Calculated properties

PBEsol+DMFT at 600 K with U = 8.5 eV and a fixed double counting run on CaCu5-type LaNi5 [P6/mmm], u: 8.5, double counting: fixed, kelvin: 600 finished: share of the density of states projected onto magnetic ions at the poorer gap edge in dynamical mean-field theory (0 if there is no gap or a wide band sets it) = 0.0 %
HSEsol run on ZrBrCl [P21/m] finished: computed bandgap = 0.9 eV
r²SCAN run on TlBa2Ca2Cu3O9 [P4/mmm] finished: volume = 14 Å³/atom
r²SCAN run on Li15Y3Cu2 [P4/mmm] finished: total magnetic moment per atom = 0.0 Bohr magnetons per atom